Within r2SCAN, rhombohedral potassium hexafluoroaluminate (space group R$\bar{3}$, no. 148) is found to have a D$_{calc}$ of 2.78 g cm⁻³ and an atomisation energy per atom of 4.58 eV/atom.
Within r²SCAN+D4, PtBr2 (space group Pnnm) is found to have a D$_{calc}$ of 7.23 g cm⁻³ and an energy above the convex hull of competing phases of 48 meV per atom. Experiment gives PtBr2 (phase not stated) a density of 6.65 g/cm³ (298 K).
Within r²SCAN+D4, orthorhombic ZnIBr (space group Pmmn, no. 59) is found to have a D$_{calc}$ of 4.63 g cm⁻³ and an energy above the convex hull of competing phases of 15 meV per atom.
cubic PtNaSb (space group F$\bar{4}$3m, no. 216) was studied in PBEsol, where its D$_{calc}$ equals 8.76 g cm⁻³ and its density of states at the Fermi level equals 0.54 per eV per atom.
Within r²SCAN+D4, monoclinic As$_{2}$SeS$_{2}$ (space group P2$_{1}$, no. 4) is found to have a D$_{calc}$ of 3.77 g cm⁻³.
tetragonal MoThSi (space group P4/nmm, no. 129) was studied in r²SCAN+rVV10, where its D$_{calc}$ equals 9.39 g cm⁻³, its energy above the convex hull of competing phases equals 114 meV per atom, its atomisation energy per atom equals 6.14 eV/atom and its density of states at the Fermi level equals 0.79 per eV per atom.
Within r2SCAN, cubic FePaSb (space group F$\bar{4}$3m, no. 216) is found to have a D$_{calc}$ of 10.63 g cm⁻³, an energy above the convex hull of competing phases of 89 meV per atom and an atomisation energy per atom of 4.85 eV/atom.
Within r2SCAN, NiRhIr6 (space group Fm-3m) is found to have a D$_{calc}$ of 19.72 g cm⁻³, an energy above the convex hull of competing phases of 39 meV per atom, an atomisation energy per atom of 6.58 eV/atom and a density of states at the Fermi level of 0.79 per eV per atom.
orthorhombic AlCs$_{2}$BS$_{4}$ (space group Fddd, no. 70) was studied in r²SCAN+rVV10, where its D$_{calc}$ equals 3.18 g cm⁻³ and its atomisation energy per atom equals 4.25 eV/atom.
Within r2SCAN, hafnium indium carbide MAX phase is found to have a D$_{calc}$ of 11.42 g cm⁻³, an energy above the convex hull of competing phases of -54 meV per atom, an atomisation energy per atom of 6.50 eV/atom and a density of states at the Fermi level of 0.23 per eV per atom. In the lab, it shows a density of 11.57 g/cm³ (theoretical density from lattice parameters).
Within r²SCAN+rVV10, monoclinic SnLa$_{2}$S$_{4}$ (space group Cc, no. 9) is found to have a D$_{calc}$ of 5.12 g cm⁻³, an energy above the convex hull of competing phases of 43 meV per atom and an atomisation energy per atom of 5.38 eV/atom.
Within r2SCAN, trigonal In$_{2}$Mg$_{3}$P$_{4}$ (space group P$\bar{3}$m1, no. 164) is found to have a D$_{calc}$ of 3.49 g cm⁻³, an energy above the convex hull of competing phases of 140 meV per atom and an atomisation energy per atom of 3.09 eV/atom.
B2 Rh3 Sm1 (space group No. 191) was studied in r2SCAN, where its D$_{calc}$ equals 10.01 g cm⁻³, its energy above the convex hull of competing phases equals 7 meV per atom and its density of states at the Fermi level equals 0.38 per eV per atom.
hexagonal NbNaSe$_{2}$ (space group P6$_{3}$/mmc, no. 194) was studied in optB86b-vdW, where its D$_{calc}$ equals 5.60 g cm⁻³.
Within r2SCAN, K3LiFeH6 (space group R-3m) is found to have a D$_{calc}$ of 1.81 g cm⁻³, an energy above the convex hull of competing phases of 75 meV per atom and an atomisation energy per atom of 2.29 eV/atom.
cubic PdBa (space group Pm$\bar{3}$m, no. 221) was studied in r2SCAN, where its D$_{calc}$ equals 6.98 g cm⁻³, its energy above the convex hull of competing phases equals 78 meV per atom, its atomisation energy per atom equals 3.58 eV/atom and its density of states at the Fermi level equals 0.06 per eV per atom.
Within r2SCAN, RbTlWO4 (space group C2/c) is found to have a D$_{calc}$ of 6.73 g cm⁻³, an energy above the convex hull of competing phases of 4 meV per atom and an atomisation energy per atom of 5.22 eV/atom.
Within r2SCAN, tetragonal AlNi$_{2}$Si$_{3}$ (space group P$\bar{4}$m2, no. 115) is found to have a D$_{calc}$ of 4.78 g cm⁻³, an energy above the convex hull of competing phases of -27 meV per atom, an atomisation energy per atom of 4.96 eV/atom and a density of states at the Fermi level of 0.17 per eV per atom.
trigonal Pb$_{2}$SeI$_{2}$ (space group P$\bar{3}$m1, no. 164) was studied in r²SCAN+rVV10, where its D$_{calc}$ equals 6.78 g cm⁻³, its energy above the convex hull of competing phases equals 8 meV per atom and its atomisation energy per atom equals 3.06 eV/atom.
Within r²SCAN+rVV10, hexagonal In$_{2}$SrC$_{4}$ (space group P6/mmm, no. 191) is found to have a D$_{calc}$ of 4.73 g cm⁻³, an energy above the convex hull of competing phases of 97 meV per atom, an atomisation energy per atom of 5.61 eV/atom and a density of states at the Fermi level of 0.23 per eV per atom.
trigonal RuTc$_{2}$C (space group P$\bar{3}$m1, no. 164) was studied in r2SCAN, where its D$_{calc}$ equals 10.81 g cm⁻³, its energy above the convex hull of competing phases equals 38 meV per atom, its atomisation energy per atom equals 6.65 eV/atom and its density of states at the Fermi level equals 0.51 per eV per atom.
Within r2SCAN, tetragonal Au$_{4}$Pd (space group I4/m, no. 87) is found to have a D$_{calc}$ of 17.54 g cm⁻³, an energy above the convex hull of competing phases of -2 meV per atom, an atomisation energy per atom of 3.64 eV/atom and a density of states at the Fermi level of 0.29 per eV per atom.
hexagonal MoNaO$_{3}$ (space group P6$_{3}$/mmc, no. 194) was studied in r2SCAN, where its D$_{calc}$ equals 4.37 g cm⁻³, its energy above the convex hull of competing phases equals 195 meV per atom, its atomisation energy per atom equals 5.05 eV/atom and its density of states at the Fermi level equals 0.30 per eV per atom.
CoBe (space group Pm-3m) was studied in PBEsol, where its D$_{calc}$ equals 6.68 g cm⁻³ and its density of states at the Fermi level equals 0.87 per eV per atom. Experimentally, CoBe (Pm-3m) has a density of 6.307 g/cm³ (X-ray density).